## SrMg$_2$Sb$_{1.476}$As$_{0.524}$ (space group P$\bar{3}$m1), random mixed crystal
r²SCAN+rVV10 results
V/N: 28.6 Å³ per atom

## IrMn$_2$Ba$_3$O$_9$ (space group R$\bar{3}$m)
DFT (r2SCAN) results
V/N: 13.3 Å³ per atom

## ScAl$_{0.267}$Mg$_{0.733}$ (space group Pm$\bar{3}$m), random mixed crystal
DFT (r2SCAN) results
V/N: 22.0 Å³ per atom

## Ag$_{0.254}$Cu$_{0.746}$ (space group Fm$\bar{3}$m), random mixed crystal
DFT (r2SCAN) results
V/N: 13.0 Å³ per atom

## Zn$_{0.514}$Cd$_{0.486}$Te (space group F$\bar{4}$3m), random mixed crystal
r²SCAN+rVV10 results
V/N: 31.1 Å³ per atom

## AlFeCa$_2$PO$_3$ (space group P4/nmm)
DFT (r2SCAN) results
V/N: 12.8 Å³ per atom

## Cr$_{0.5}$V$_{1.5}$O$_3$ (space group C2/c), random mixed crystal
r²SCAN+U results
V/N: 10.0 Å³ per atom

## ZnNi$_2$O$_5$ (space group C2/m)
r²SCAN+U results
V/N: 12.9 Å³ per atom

## Sn$_2$PtIrSr (space group P4/nmm)
DFT (r2SCAN) results
V/N: 22.9 Å³ per atom

## Dy$_{0.75}$Sc$_{0.25}$AlO$_3$ (space group Pnma), random mixed crystal
DFT (r2SCAN) results
V/N: 9.9 Å³ per atom

## V3Ge0.75Al0.25 (space group Pm-3n), random alloy
DFT (r2SCAN) results
V/N: 13.5 Å³ per atom

## β-BaB$_4$O$_7$
DFT (r2SCAN) results
V/N: 8.9 Å³ per atom

## La2RuC (space group Immm)
r²SCAN+rVV10 results
V/N: 26.2 Å³ per atom

## CuAu-ordered Ga$_{0.5}$Al$_{0.5}$As (space group P$\bar{4}$m2)
DFT (r2SCAN) results
V/N: 22.8 Å³ per atom

## CrSe2 (space group P-3m1)
r²SCAN+rVV10 results
V/N: 20.3 Å³ per atom

## Ga$_{0.125}$B$_{0.875}$N (space group P6$_3$/mmc), random mixed crystal
r²SCAN+rVV10 results
remark: The cell didn't keep the structure that is given, since its atoms moved up to 1.2 Å from their sites, so its values are those of a distorted form
V/N: 10.1 Å³ per atom